{"compound": "B4 Hf1 Y1", "space_group": "Pmmm", "method": "SevenNet-l3i5 (machine-learned potential)", "formation energy per atom [eV per atom]": -0.8}
{"compound": "BaGeS2", "space_group": "Pm", "method": "optB88-vdW", "formation energy per atom [eV per atom]": -1.5}
{"compound": "CaPdCuZn", "space_group": "R3m", "method": "PET-MAD-S 1.6 (machine-learned potential)", "formation energy per atom [eV per atom]": -0.4}
{"compound": "Co1 Ni2 Ru3", "space_group": "Pmmm", "method": "optPBE-vdW", "formation energy per atom [eV per atom]": 0.2}
{"compound": "K1 La1 Rb1 S2 Te2 Y1", "space_group": "P2/m", "method": "r2SCAN+rVV10", "formation energy per atom [eV per atom]": -1.9}
{"compound": "As3O4I", "space_group": "P4/mmm", "method": "hybrid DFT (HSE06)", "remark": "doubtful: it includes the strain energy of another functional's geometry", "formation energy per atom [eV per atom]": -0.6}
{"compound": "Au2 Bi1 Cs1 K3 Sb1", "space_group": "Pm", "method": "SevenNet-l3i5 (machine-learned potential)", "remark": "doubtful: it relaxed to a cell whose proportions differ from the given one's by over 8%", "formation energy per atom [eV per atom]": -0.5}
{"compound": "B2 Fe2 Tb1", "space_group": "I4/mmm", "method": "DFT (r2SCAN)", "remark": "doubtful: it relaxed to a cell whose proportions differ from the given one's by over 8%", "formation energy per atom [eV per atom]": -0.3}
{"compound": "Al3 Cu1 Ni4", "space_group": "P4/mmm", "method": "MACE-MPA-0 (machine-learned potential)", "formation energy per atom [eV per atom]": -0.5}
{"compound": "Ru2Ni2GeSi", "space_group": "P4mm", "method": "rev-vdW-DF2", "formation energy per atom [eV per atom]": -0.2}
{"compound": "Nb1 Si6 W2", "space_group": "C222", "method": "MS2", "remark": "doubtful: it includes the strain energy of another functional's geometry", "formation energy per atom [eV per atom]": -0.2}
{"compound": "Cd4 Mg1 S5", "space_group": "R3m", "method": "DFT (PBEsol)", "formation energy per atom [eV per atom]": -0.8}
{"compound": "P2 S1 Te2", "space_group": "R-3m", "method": "r2SCAN+D3(BJ)", "formation energy per atom [eV per atom]": 0.1}
{"compound": "Al2 Ca1 O6 Ti1", "space_group": "R-3", "method": "DFT (PBEsol)", "formation energy per atom [eV per atom]": -3.1}
{"compound": "Al3 Nb1 V2", "space_group": "C2/m", "method": "DFT (r2SCAN)", "formation energy per atom [eV per atom]": -0.3}
{"compound": "GaAlP2", "space_group": "P-4m2", "method": "MS2", "formation energy per atom [eV per atom]": -0.6}
{"compound": "Ge4RuP4", "space_group": "P1", "method": "hybrid DFT (HSE06)", "formation energy per atom [eV per atom]": -0.3}
{"compound": "Ge2 Mo1 Nb1 Si2", "space_group": "Amm2", "method": "AM05", "formation energy per atom [eV per atom]": -0.5}
{"compound": "Co1 Ge1 Pt1 Si1", "space_group": "Pmn21", "method": "vdW-DF-C09", "remark": "doubtful: it includes the strain energy of another functional's geometry", "formation energy per atom [eV per atom]": -0.5}
{"compound": "Hf2 Mn1 N1", "space_group": "Cmcm", "method": "optB86b-vdW", "remark": "doubtful: it includes the strain energy of another functional's geometry", "formation energy per atom [eV per atom]": -0.9}
{"compound": "Mg1 O3 Zn2", "space_group": "Imm2", "method": "DFT (PBEsol)", "formation energy per atom [eV per atom]": -1.9}
{"compound": "Mo1 Pt1 Ta2", "space_group": "Fm-3m", "method": "hybrid DFT (HSE06)", "formation energy per atom [eV per atom]": -0.3}
{"compound": "Cd3 Mg1 Se7 Zn3", "space_group": "R3m", "method": "DFT (PBEsol)", "formation energy per atom [eV per atom]": -0.7}
{"compound": "H1 La1 Se2", "space_group": "P21/m", "method": "DFT (r2SCAN)", "formation energy per atom [eV per atom]": -1.5}